DFT results

compound & space group & functional & shear modulus [GPa] & Young's modulus [GPa] \\
\hline
tetragonal Mg$_{11}$Zn$_{4}$ScS$_{16}$ & No. 139 & DFT (r2SCAN) & 52 & 129 \\
orthorhombic Be$_{5}$Sb$_{2}$Te$_{4}$ & No. 20 & r2SCAN+rVV10 & 37 & 91 \\
monoclinic Pt$_{19}$Ag$_{6}$Au$_{5}$B$_{4}$ & No. 8 & DFT (r2SCAN) & 37 & 104 \\
Zr4As2O13 & C2 & DFT (r2SCAN) & 35 & 89 \\
tetragonal TiTaAl$_{2}$ & No. 123 & DFT (r2SCAN) & 81 & 204 \\
orthorhombic TiNb$_{2}$Co$_{2}$NiSi$_{3}$ & No. 62 & DFT (r2SCAN) & 130 & 326 \\
trigonal Sb$_{5}$AsTe$_{3}$ & No. 156 & r2SCAN+rVV10 & 24 & 58 \\
tetragonal Cs$_{2}$MgAlGe$_{2}$ & No. 115 & DFT (r2SCAN) & 12 & 27 \\
monoclinic K$_{3}$HgInTeS$_{3}$ & No. 14 & DFT (r2SCAN) & 9 & 24 \\
tetragonal CsLiZn$_{10}$Al$_{2}$ & No. 87 & r2SCAN+rVV10 & 39 & 100 \\
HgPtS2 & P21/c & DFT (r2SCAN) & 23 & 61 \\
monoclinic NiPd$_{2}$Si$_{3}$ & No. 14 & DFT (r2SCAN) & 67 & 178 \\
tetragonal AlGeAsO$_{6}$ & No. 102 & DFT (r2SCAN) & 158 & 390 \\
trigonal CsSc$_{3}$Zr$_{2}$N$_{6}$ & No. 164 & DFT (r2SCAN) & 100 & 250 \\
tetragonal CoNi$_{2}$Se & No. 129 & DFT (r2SCAN) & 31 & 78 \\
CuUO3Cl & Imma & r2SCAN+rVV10 & 26 & 68 \\